Computed values

| Compound | Symmetry | Case | Theory | Remark | Result |
|---|---|---|---|---|---|
| Fe₂CoGe | No. 12 | - | DFT (PBEsol) | doubtful: it relaxed to a cell whose proportions differ from the given one's by over 8% | density of states within about 0.4 eV of the Fermi level 0.975 states/eV per atom; spin polarisation near the Fermi level -48.83 %; largest spin moment on one atom 2.241 μB |
| Rb₂Ag₂TiSe₄ | No. 21 | - | r2SCAN meta-GGA | - | mean electron mass 0.94 electron masses |
| Ca2ZrMnO6 | Fm-3m | on the lattice of Sr2ZrMnO6 | DFT (PBEsol) | - | net moment 0.3 μB per atom |
| Ra2SrBr6 | P-62m | on the lattice of Ba2SrBr6 | r2SCAN meta-GGA | - | lowest optical phonon at the zone centre (negative if imaginary) 47.44 cm⁻¹; mean electronic relative permittivity 3.524; long-wavelength refractive index (mean over directions) 1.877; birefringence (extraordinary less ordinary index) -0.031 |
| InGa3PSb3 | P3m1 | -3% uniaxial strain along [1-100] | PET-OMAD-S (machine-learned potential) | - | lowest optical phonon at the zone centre (negative if imaginary) 27.91 cm⁻¹ |
| KClF | No. 139 | - | DFT (PBEsol) | - | mean electronic relative permittivity 2.645; long-wavelength refractive index (mean over directions) 1.626; birefringence (extraordinary less ordinary index) 0.455 |
| Be₂CdZnO₄ | No. 156 | - | DFT (PBEsol) | - | elastic constant C33 393.3 GPa; elastic constant C44 24.54 GPa; Poisson's ratio (Hill average) 0.365; longitudinal speed of sound in a polycrystal 6.155 km/s; transverse speed of sound in a polycrystal 2.837 km/s; elastic Debye temperature 441.7 K |
| BiGaF₆ | No. 148 | - | r2SCAN meta-GGA | - | energy of formation -2.7 eV per atom |
| Ba₃HfZrTiO₉ | No. 156 | ε_biax = -1% in the (0001) plane | HSE06 hybrid DFT | without LO-TO splitting | top optical phonon 815 cm⁻¹ |
| Sr₄ZrPb₃O₁₂ | No. 2 | ε_biax = -1.6% in the (010) plane | HSE06 hybrid DFT | - | calculated smallest direct gap 2.422 eV |
| TaNb5 | Cmmm | - | r2SCAN meta-GGA | - | density of states within about 0.2 eV of the Fermi level 1.405 states/eV per atom; Drude plasma energy (mean over directions) 8.243 eV; resistivity times mean free path, ρλ (mean over directions) 4.500 10⁻¹⁶ Ω m² |
| HfNbC₂ | No. 166 | ε_biax = +1% in the (112̄0) plane | PBEsol+DMFT | - | largest lasting moment of a d shell in the paramagnet 0.060 μB; largest instantaneous moment of a d shell 1.647 μB; mass enhancement of the quasiparticles 1.039 |